Simulation summary

With r²SCAN, we obtain for a Sc-for-Mg substitution (Sc_Mg) in MgMo3S4 (magnesium molybdenum sulfide) (P-1) (1 in every 4 substituted) an energy of substitution of -0.49 eV.